First-principles data

| Formula | Symmetry | System | Functional | Remark | Result |
|---|---|---|---|---|---|
| one Ne atom on unsupported pristine monolayer MoTe$_{2}$ in the 1H phase | - | - | HSE06-D3(BJ) on r²SCAN+rVV10 geometries | r2SCAN+rVV10 missed its lab check on the few such cases measured; partly strain, at r2SCAN+rVV10's lattice constant | energy relative to the free gas (at the transition state for passing through) 5.75 eV; barrier to pass through the sheet from its physisorption well 5.78 eV; barrier from its well within the opening to the highest point of its way through 0.52 eV |
| Al(C₂H₅)₂ + RuCl₂(CO)₃ → Al(C₂H₅)₂Cl + RuCl(CO)₃ reaction with all species adsorbed on Al/Ru-terminated RuAl(110) | - | - | RPBE//rev-vdW-DF2 | this method puts whole depositions too far uphill | reaction energy (each species adsorbed separately) -0.45 eV |
| interstitial C atom at the boundary between fcc Ir grains meeting on (1 -4 1)/(-11 -4 5), asymmetric Σ27, 35.4° | - | site no. 18 of 148 in order of increasing energy from a machine-learning potential, 1.06 solutes per nm² | PBEsol + Landauer transport | the same calculation in r2SCAN missed its lab check on pure metals' clean boundaries | specific resistance added to the clean boundary's 0.012 fΩ m²; specific resistance 0.622 fΩ m²; mean electron reflection probability (incident from the (1 -4 1) grain) 56.4 %; mean electron reflection probability (incident from the (-11 -4 5) grain) 55.7 %; Landauer conductance per area 0.9010 ×10¹⁵ S/m² |
| wurtzite aluminum nitride | P6$_{3}$mc, No. 186 | V$_\text{Al}$–B$_\text{Al}$, spin-1 center in the -1 charge state, symmetry close to C1 | DD-PBE0 on HSE06 geometries | - | net spin on all the Al atoms 0.01 electrons; net spin on all the B atoms -0.01 electrons; net spin on all the N atoms 2.00 electrons |
| near-interface La_Al plus H in an a-Al$_{2}$O$_{3}$/a-InGaZnO$_{4}$ stack | - | 1.1 Å from interface 1 on the amorphous Al$_{2}$O$_{3}$ side | HISS | one site in one model; includes a wider rearrangement of the stack; not checked against measurements | binding energy (positive if bound) relative to a free H atom (Fermi level at the VBM of amorphous InGaZnO4) 6.29 eV; binding energy (positive if bound) relative to a free H atom (Fermi level at mid-gap of amorphous InGaZnO4) 4.52 eV; binding energy (positive if bound) relative to a free H atom (Fermi level at the CBM of amorphous InGaZnO4) 2.74 eV |
| reaction Ni(dmap)2* → Ni(dmap)* + dmap* on Al/Ni-terminated NiAl(110) precovered with 12.2 Al per nm² | - | 1.64 nm² cell, dmap: 1-dimethylamino-2-propoxide | r²SCAN+rVV10//rev-vdW-DF2 | the same calculation in rev-vdW-DF2 missed its lab check on clean surfaces' barriers; the saddle is mainly another motion than the bond's breaking; DFT didn't follow the whole path; further bonds break past the saddle | activation barrier from the adsorbed reactant 0.14 eV; energy of the transition state relative to the gas-phase reactant -2.65 eV |
| adsorbate-free Al(111) | - | W atom (in Cl4W; bonded to 4 Cl, and to 4 Al of the surface) of the adsorbed product of the step WCl5 → WCl4* + Cl*, areal coverage of 0.91 per square nanometer | RPBE ΔSCF on r²SCAN+rVV10 geometries | its lab check passed, but had no case like this; its calibration, in a metal, may not carry over; the product may have lower forms; about the mean of a spin-split line; less sure for a transition metal in a compound | core-level W 4f7/2 binding energy (from the Fermi level, calibrated to one measured line) 31.56 eV |
| CH on Al-terminated Al$_{3}$Ti(110) with 10.7 N atoms per nm² preadsorbed | - | slab area 1.4 × 10⁻¹⁴ cm² per cell | rev-vdW-DF2 | this method missed its lab check on clean surfaces; the surface itself rearranges; the layer rearranges into a higher form than its reference, and a lower one may exist | formation energy (against CH4(g) and H2(g)) 0.94 eV; change in adsorption energy from the clean surface (positive if weaker) -0.26 eV |